Simulation summary

Within TPSS, a neutral Zr vacancy in HfZrO4 (space group P-4m2) (24-atom cell) is found to have a computed largest gap near E_F of 2.705 eV and a computed energy separation between the highest filled and lowest empty states of 0.623 eV.